First-principles data

interstitially incorporated H close to where an amorphous HfO2 film meets a single layer of WS2, 0.4 Å into monolayer WS2 from interface 1, bonded to 1 O in charge state +1 and to 1 Hf in charge state -1 | HISS (remark: one site in one model; one charge is only metastable; the same calculation in HSE06 missed its lab check) | Fermi level at the +1/0 charge-state crossover, relative to the monolayer WS2 VBM: 4.24 eV